amorphous InGaZnO4, O atom (bonded to 2 In, 1 Ga and 1 Zn; 3.87 Å from the defect) at interstitial H (charge -1; as a hydroxyl; nearest metals Ga at 2.4 Å, In at 2.6 Å, Ga at 2.7 Å, Zn at 2.8 Å and In at 3.3 Å) by HSE06 on r²SCAN geometries (remark: such values missed their lab check; a learned potential made the glass; it may ionize in a larger cell; metals trap two of the electrons, and in HSE06 such forms are almost never as stable as charge +1; the sign means little, as η is near 1) -> ¹⁷O quadrupole coupling C_Q (eQV_zz/h) 2.12 MHz